Zr segregant at the Ti-terminated Ir(111)/TiN(111) coincidence interface, solute at its lowest-energy site, one per 1.02 nm², with TiN strained 0.8% and 0.8% to fit a 16:13 surface-cell match at 13.9° rotation
functional: r2SCAN
remark: an idealized interface, with no sites tried inside the TiN
minimum Zr-Ir distance from the solute: 2.73 Å
Bader charge of the Zr solute: 1.81 e
Hirshfeld spin moment of the Zr solute: 0.00 μ_B
Voronoi atomic volume of segregated Zr: 15.1 Å3